Crystal	Case	Functional	Remark	Integrated IR absorption intensity per cell, summed over both in-plane polarisations [km/mol]
clean Si(111)-2×2 with adatoms	band of the scissor of PH2 bonded to Si (one mode per cell) at the reacting site after the step PH3(g) → PH2* + H* (at an adatom and the nearest rest atom (bare Si and bare Si)), cell area 1.5 nm²	DFT (PBEsol)	not checked against measurements; the product may have lower forms; rough, from few k-points	34